Calculated properties

BaZn2Al (R-3m), neutral Zn-on-Al antisite defect (Zn_{Al}), 32-atom host supercell
functional: r2SCAN+rVV10+SOC
density of states within about 0.4 eV of the Fermi level: 0.595 states/eV per atom

HfPd2Si2 (I4/mmm), neutral vacancy on the Hf sublattice (V_{Hf}), 25-atom host supercell
functional: DFT (PBEsol)
density of states within about 0.4 eV of the Fermi level: 0.522 states/eV per atom

Ti2MoBi (P4/mmm), neutral Ti-on-Mo antisite defect (Ti_{Mo}), 32-atom host supercell
functional: DFT (r2SCAN)
density of states within about 0.4 eV of the Fermi level: 0.709 states/eV per atom

TaW3S7Te (P1), Cl replacing S (Cl_{S}) (site 3 of 7), substitution level 1/14
functional: mBEEF
density of states within about 0.4 eV of the Fermi level: 0.222 states/eV per atom